Computed values

Compound & Symmetry & System & Method & Result \\
\hline
SrPtTeO6 & P312 & - & HSE06 & electronic permittivity 3.81; refractive index 1.95; birefringence 0.352; reflectance below the gap 0.104; electronic polarisability 14.8 Å³ per formula unit \\
monoclinic ordered Sr0.75Ca0.25HfO3 & No. 6 & free holes & r2SCAN + spin-orbit coupling & Seebeck coefficient at 900 K (doping 1e+18 per cm³) 886 μV/K; Seebeck coefficient at 900 K (doping 1e+19 per cm³) 687 μV/K; Seebeck coefficient at 900 K (doping 1e+20 per cm³) 489 μV/K; Seebeck coefficient at 900 K (doping 1e+21 per cm³) 294 μV/K \\
monoclinic Ba2Cu2ThSe5 & No. 12 & 300 K & r2SCAN+rVV10 & lattice thermal conductivity 1.8 W/(m K); isotopically pure lattice thermal conductivity 1.9 W/(m K); lattice thermal conductivity in 100 nm grains 1.4 W/(m K); lattice thermal diffusivity 1.2 mm²/s; isochoric heat capacity 1.53 MJ/(m³ K); heat capacity weighted anharmonic linewidth percent of frequency 2.6 \\
Cu2O(SeO3) & P213 & - & r²SCAN & vibrational free energy (50 K) 63 meV/atom; vibrational free energy (100 K) 61 meV/atom; vibrational free energy (200 K) 49 meV/atom; vibrational free energy (298 K) 30 meV/atom; vibrational free energy (600 K) -65 meV/atom; vibrational free energy (1000 K) -247 meV/atom \\
cubic ytterbium pyrogermanate & - & 300 K & r²SCAN & cubic forces at classical thermal displacements percent of harmonic 12; four phonon percent of heat carrying phonons scattering 6; tunnelling percent of conductivity 8 \\
orthorhombic CsBi2CuS4 & No. 36 & - & r2SCAN+rVV10 & nearest neighbours (Cu–S) 2.27 Å; nearest neighbours (Bi–S) 2.69 Å; nearest neighbours (Cs–S) 3.41 Å \\
cubic ZrRhAs & No. 216 & - & r²SCAN & electron Frohlich coupling 0.256; electron polaron binding 8.2 meV; electron polaron mass 0.41 m_e; hole Frohlich coupling 0.273; hole polaron binding 8.8 meV; hole polaron mass 0.52 m_e \\
double perovskite Sr2NdTaO6 & - & 300 K & r²SCAN & cubic forces at classical thermal displacements percent of harmonic 16; four phonon percent of heat carrying phonons scattering 15; tunnelling percent of conductivity 23 \\